{"compound": "InGaZnO4 (amorphous)", "system": "Ga atom (bonded to 5 O; to 4 O without the defect; 3.90 Å from the defect) at interstitial H (charge -1; as H on metal; nearest metals Ga at 1.7 Å, Zn at 1.8 Å, Ga at 2.9 Å, Zn at 2.9 Å and Ga at 3.2 Å)", "method": "r2SCAN", "remark": "not checked against measurements; a learned potential made the glass; usually not the lowest form at this charge; without the cell's charged background, about 0.2 eV higher per unit of positive charge; with the core hole its sign may differ", "initial-state gallium 1s core-electron binding energy minus its mean value in the film without defects [eV]": -0.01, "initial-state Ga 1s core-level shift (CLS) from the same atom's binding energy in the pristine structure [eV]": -0.11}
{"compound": "Ga2O3 (amorphous)", "system": "Ga atom (bonded to 4 O; 2.87 Å from the defect) at interstitial H (charge -1; as H on metal; nearest metals Ga at 1.6 Å, Ga at 2.4 Å, Ga at 2.6 Å, Ga at 2.9 Å and Ga at 2.9 Å)", "method": "r2SCAN", "remark": "not checked against measurements; a learned potential made the glass; the structure isn't a minimum in HSE06; usually not the lowest form at this charge; without the cell's charged background, about 0.2 eV higher per unit of positive charge; with the core hole its sign may differ", "initial-state gallium 1s core-electron binding energy minus its mean value in the film without defects [eV]": 0.09, "initial-state Ga 1s core-level shift (CLS) from the same atom's binding energy in the pristine structure [eV]": 0.10}
{"compound": "amorphous In-Ga-O with In:Ga = 3:1", "system": "Ga atom (bonded to 4 O; 3.45 Å from the defect) at interstitial H (charge -1; as H on metal; nearest metals In at 1.8 Å, In at 2.0 Å, Ga at 3.3 Å, Ga at 3.4 Å and Ga at 3.5 Å)", "method": "r2SCAN", "remark": "not checked against measurements; a learned potential made the glass; usually not the lowest form at this charge; includes a lasting rearrangement of the glass; without the cell's charged background, about 0.2 eV higher per unit of positive charge; with the core hole its sign may differ", "initial-state gallium 1s core-electron binding energy minus its mean value in the film without defects [eV]": 0.24, "initial-state Ga 1s core-level shift (CLS) from the same atom's binding energy in the pristine structure [eV]": -0.18}
{"compound": "amorphous In-Ga-O with In:Ga = 1:5", "system": "Ga atom (bonded to 5 O; 3.75 Å from the defect) at an O vacancy (charge +2; the missing O was bonded to 1 In and 3 Ga; nearest metals In at 2.0 Å, Ga at 2.2 Å, Ga at 2.4 Å, Ga at 2.8 Å and Ga at 3.3 Å)", "method": "r2SCAN", "remark": "not checked against measurements; a learned potential made the glass; includes a lasting rearrangement of the glass; without the cell's charged background, about 0.2 eV higher per unit of positive charge; with the core hole its sign may differ", "initial-state gallium 1s core-electron binding energy minus its mean value in the film without defects [eV]": 0.47, "initial-state Ga 1s core-level shift (CLS) from the same atom's binding energy in the pristine structure [eV]": 0.27}
{"compound": "amorphous multicomponent oxide with In, Ga and Zn cations in a mole ratio of 1:2:1", "system": "Ga atom (bonded to 4 O; 3.67 Å from the defect) at interstitial H (charge +1; as a hydroxyl; nearest metals Zn at 2.5 Å, Zn at 2.5 Å, Zn at 2.5 Å, Ga at 3.2 Å and Ga at 3.2 Å)", "method": "r2SCAN", "remark": "not checked against measurements; a learned potential made the glass; without the cell's charged background, about 0.2 eV higher per unit of positive charge; with the core hole its sign may differ", "initial-state gallium 1s core-electron binding energy minus its mean value in the film without defects [eV]": -0.09, "initial-state Ga 1s core-level shift (CLS) from the same atom's binding energy in the pristine structure [eV]": -0.03}
{"compound": "amorphous multicomponent oxide with In, Ga and Zn cations in a mole ratio of 1:3:2", "system": "Ga atom (bonded to 4 O; to 5 O without the defect; 2.20 Å from the defect) at an O vacancy holding one H (charge -1; as H on metal; the missing O was bonded to 3 Ga and 1 Zn; nearest metals Ga at 2.0 Å, Ga at 2.2 Å, Ga at 2.4 Å, Zn at 2.4 Å and Ga at 3.0 Å)", "method": "r2SCAN", "remark": "not checked against measurements; a learned potential made the glass; it may ionize in a larger cell; metals trap two of the electrons, and in HSE06 such forms are almost never as stable as charge +1; includes a lasting rearrangement of the glass; without the cell's charged background, about 0.2 eV higher per unit of positive charge; with the core hole its sign may differ", "initial-state gallium 1s core-electron binding energy minus its mean value in the film without defects [eV]": 0.36, "initial-state Ga 1s core-level shift (CLS) from the same atom's binding energy in the pristine structure [eV]": 0.36}
{"compound": "amorphous In-Ga oxide (In:Ga = 1:2)", "system": "Ga atom (bonded to 5 O; 2.49 Å from the defect) at interstitial H (charge +1; as a hydroxyl; nearest metals Ga at 2.5 Å, Ga at 2.6 Å, In at 2.7 Å, Ga at 2.7 Å and In at 2.9 Å)", "method": "r2SCAN", "remark": "not checked against measurements; a learned potential made the glass; includes a lasting rearrangement of the glass; without the cell's charged background, about 0.2 eV higher per unit of positive charge; with the core hole its sign may differ", "initial-state gallium 1s core-electron binding energy minus its mean value in the film without defects [eV]": 0.07, "initial-state Ga 1s core-level shift (CLS) from the same atom's binding energy in the pristine structure [eV]": 0.19}